## amorphous Ga-Zn oxide (Ga:Zn = 1:2), O atom (bonded to 2 Ga and 2 Zn; 3.41 Å from the defect) at an O vacancy (charge +2; the missing O was bonded to 1 Ga and 2 Zn; nearest metals Zn at 2.5 Å, Zn at 2.5 Å, Ga at 2.9 Å, Ga at 3.1 Å and Ga at 3.4 Å)
LAK on r2SCAN geometries results
remark: such values missed their lab check; a learned potential made the glass; includes a lasting rearrangement of the glass
nuclear quadrupole coupling constant C_Q of ¹⁷O: 4.33 MHz